Within transition-state theory on rev-vdW-DF2//r²SCAN+rVV10, the reaction Ru(EtCp)2 → Ru(EtCp)* + EtCp* (Ru(EtCp)2 = bis(ethylcyclopentadienyl)ruthenium) at a full inhibitor layer of aniline (bound by aniline → aniline*; 3.3 per nm²) on non-crystalline HfO2 with an areal fluorine density of 6.7 atoms nm⁻² (10 Pa gas pressure, 1.19 nm² cell) (remark: not checked against measurements; from a constrained structure, not a true saddle; one patch of a glass that a learned potential made; the slab has a lower form; with estimated vibrations) is found to have a log10 of the rate constant of the reaction from the adsorbed state in s⁻¹ (250 °C) of -31.0.
The reaction CCTBA → Co2(CO)5(C6H10)* + CO (CCTBA = dicobalt hexacarbonyl tert-butylacetylene) on amorphous SiO2 with 4.1 OH per nm² (1.45 nm² cell, gas at 10 Pa) was studied in transition-state theory on HSE06-D3(BJ)//r²SCAN+rVV10 (remark: r2SCAN+rVV10 missed its lab check on sticking probabilities; an approximate top, which may be no true saddle; an unconfirmed saddle; its electronic state is in doubt; one patch of a glass that a learned potential made; the saddle may be that of another motion; the slab has a lower form; with estimated vibrations), where its log10 of the rate constant of the reaction from the adsorbed state in s⁻¹ (250 °C) equals 0.8, its log10 of the reverse rate constant in s⁻¹ (250 °C) equals 11.4 and its log10 of the reaction probability per collision (250 °C) equals -8.7.
Within transition-state theory on optB88-vdW//r²SCAN+rVV10, the reaction [C6H6N]* + RuCpEt(CO)2 → Et* + [C6H6N]Ru(C5H5)(CO)2 (RuCpEt(CO)2 = dicarbonyl(cyclopentadienyl)(ethyl)ruthenium) at a full inhibitor layer of aniline (bound by aniline → C6H6N* + ½ H2; 5.4 per nm²), less one molecule per cell, on Cu (111), bare (10 Pa gas pressure, 1.48 nm² cell) (remark: not checked against measurements; a lower path may exist; a surface atom is drawn up, over an unknown barrier; from a constrained structure, not a true saddle; with estimated vibrations) is found to have a log10 of the rate constant of the reaction from the adsorbed state in s⁻¹ (250 °C) of -24.2.
The reaction [C6H6N]* + HfCp2Cl2 → Cl* + [C6H6N]Hf(C5H5)2Cl* (HfCp2Cl2 = dichlorobis(cyclopentadienyl)hafnium) at a full inhibitor layer of aniline (bound by aniline → C6H6N* + ½ H2; 2.7 per nm²) on W (110), bare (10 Pa gas pressure, 1.48 nm² cell) was studied in transition-state theory on optB88-vdW//r²SCAN+rVV10 (remark: not checked against measurements; an unconfirmed saddle; with estimated vibrations), where its log10 of the rate constant of the reaction from the adsorbed state in s⁻¹ (250 °C) equals 0.0.